Calculated properties

r²SCAN predicts that Ca4GeSb (P4/mmm) has a colour CIELAB (L*) of 62, a colour CIELAB (a*) of -3, a colour CIELAB (b*) of -4 and a colour CIELAB (C*) of 5.

r²SCAN gives Pd9SrSb2 (I41/amd) a colour CIELAB (L*) of 81, a colour CIELAB (a*) of -1, a colour CIELAB (b*) of 1 and a colour CIELAB (C*) of 2.

r²SCAN gives InZnPd2Sc4 (R-3m) a colour CIELAB (L*) of 65, a colour CIELAB (a*) of 1, a colour CIELAB (b*) of -1 and a colour CIELAB (C*) of 2.

r²SCAN gives BaRhO3 (P63/mmc) a colour CIELAB (L*) of 50, a colour CIELAB (a*) of -2, a colour CIELAB (b*) of -4 and a colour CIELAB (C*) of 4.